Simulation summary

Within B3LYP-D4/C-PCM with no outer waters, Zn(C2HO4)(H2O)4⁺ (aq) (octahedral, singlet, ligand bound by 2 carboxyl O, protonated at carboxyl O; ligand, in any protonation state: oxalate) is found to have a shortest zinc–carboxyl oxygen bond length of 2.073 angstrom, a longest bonded Zn–O(carboxy) distance of 2.219 angstrom, a shortest Zn–Ow bond distance of 2.102 angstrom and a Zn–H2O bond length (max) of 2.135 angstrom. Within B3LYP-D4/C-PCM with no outer waters, aqueous [Zn(C2O4)2(H2O)]²⁻ (trigonal bipyramidal, singlet, ligand bound by 4 carboxyl O; ligand, in any protonation state: oxalate) is found to have a shortest zinc–carboxyl oxygen bond length of 2.031 angstrom, a longest bonded Zn–O(carboxy) distance of 2.065 angstrom and a Zn–Ow bond distance of 2.096 angstrom. aqueous [Zn(C2O4)(OH)(H2O)2]⁻ (distorted trigonal bipyramidal, singlet, ligand bound by 2 carboxyl O; ligand, in any protonation state: oxalate) was studied in B3LYP-D4/C-PCM with no outer waters, where its shortest zinc–carboxyl oxygen bond length equals 2.038 angstrom, its longest bonded Zn–O(carboxy) distance equals 2.110 angstrom, its Zn–OH bond length equals 1.918 angstrom, its shortest Zn–Ow bond distance equals 2.128 angstrom and its Zn–H2O bond length (max) equals 2.202 angstrom.